| Compound | Symmetry | Functional | Magnetic moment [μB per atom] |
|---|---|---|---|
| trigonal MgSb2SiTe6 | P3 | r2SCAN+rVV10 | 0.00 |